We ran LAK on LaYZr2O7 [Imma] (remark: doubtful: it includes the strain energy of another functional's geometry) and found that its alloy formation enthalpy from the Fd3̄m parent compounds La₂Zr₂O₇ and Y₂Zr₂O₇ is 4.184 meV atom⁻¹.